Simulation summary

SCAN+rVV10 run on trigonal NbMo₃SSe₇ in #156, Sb replacing S, 1 out of 4 (remark: doubtful: it includes the strain energy of another functional's geometry) finished: ΔE_sub = 2.2 eV
PBEsol run on rhombohedral RbK₂BiI₆ in #146, Ba replacing K (site 1 of 2), 1 out of 8 finished: ΔE_sub = -0.4 eV
PBEsol run on orthorhombic SnSi₅C₆ in #25, Bi replacing Sn, 1 out of 6 (remark: doubtful) finished: ΔE_sub = 2.6 eV
HSE06 run on rhombohedral CsNiF₃ in #160, Sb replacing Ni (site 1 of 2), 1 out of 6 finished: ΔE_sub = 3.6 eV
PBEsol run on monoclinic HfZrTaSi₆ in #3, Pb replacing Ta, 1 out of 4 finished: ΔE_sub = 4.6 eV
r2SCAN run on chalcopyrite-type ZnSnP₂, Lu replacing Sn, 1 out of 10 finished: ΔE_sub = -0.9 eV
optB88-vdW run on β-Cr₂N in #162, W replacing Cr, 1 out of 18 (remark: doubtful: it includes the strain energy of another functional's geometry) finished: ΔE_sub = 0.6 eV
vdW-DF-cx run on β-K2SO4-type Ba₂SiO₄, Ge replacing Si, 1 out of 4 (remark: doubtful: it includes the strain energy of another functional's geometry) finished: ΔE_sub = 3.9 eV
r2SCAN run on triclinic La₆SnP₂Se₃ in #2, S replacing Se (site 1 of 2), 1 out of 9 finished: ΔE_sub = -0.3 eV
PBEsol run on monoclinic ZrGe₂O₆ in #15, La replacing Zr, 1 out of 4 finished: ΔE_sub = 3.0 eV
r²SCAN+SOC run on TiNiSi-type LaPdSn, Zr replacing La, 1 out of 8 (remark: doubtful: it includes the strain energy of another functional's geometry) finished: ΔE_sub = 1.2 eV
HSE06 run on rhombohedral Mo₃N₂ in #166, C replacing N, 1 out of 14 finished: ΔE_sub = 0.7 eV